Simulation summary

Q: What does GGA-PBEsol give for Ti2VBi (P4/mmm)?
A: The cell volume per atom is 17.3 Å3/atom.

Task: estimate the PET-OMAD-S (machine-learned potential) result for LaMo$_{2}$Si$_{2}$C (P4/mmm, No. 123) (uniaxial strain ε = +2.4% along [110]).
Answer: cell volume per atom 16.1 Å3/atom

Q: What does GGA-PBEsol give for In4Ge2TeS (I-4)?
A: The cell volume per atom is 29.8 Å3/atom.

Task: estimate the HSE result for MoW$_{3}$C$_{4}$ (Cm, No. 8).
Answer: cell volume per atom 11.1 Å3/atom

Q: What does WC give for CsSr$_{2}$F$_{5}$ (I4/mmm, No. 139)?
A: The cell volume per atom is 19.5 Å3/atom.

Task: estimate the GGA-PBEsol result for Mg$_{2}$CdZn$_{2}$Te$_{5}$ (Imm2, No. 44).
Answer: cell volume per atom 31.3 Å3/atom

Task: estimate the PET-OMat-S (machine-learned potential) result for Al$_{5}$P$_{4}$As (I$\bar{4}$, No. 82) (at 2 GPa).
Answer: cell volume per atom 20.9 Å3/atom

Q: What does HSE give for Li$_{2}$Nb$_{2}$Se$_{3}$S (P3m1, No. 156)?
A: The cell volume per atom is 17.3 Å3/atom.

Task: estimate the HSE result for CaCuTeF (P4/nmm, No. 129).
Answer: cell volume per atom 19.1 Å3/atom

Q: What does r²SCAN give for Ga$_{2}$BN$_{2}$As (Imm2, No. 44)?
A: The cell volume per atom is 12.2 Å3/atom.

Q: What does GGA-PBEsol give for AuAgInSn$_{3}$ (Pmm2, No. 25)?
A: The cell volume per atom is 24.4 Å3/atom.

Task: estimate the GGA-PBEsol result for TaMo$_{4}$ (I4/mmm, No. 139) (remark: doubtful: it relaxed to a cell whose proportions differ from the given one's by over 8%).
Answer: cell volume per atom 15.7 Å3/atom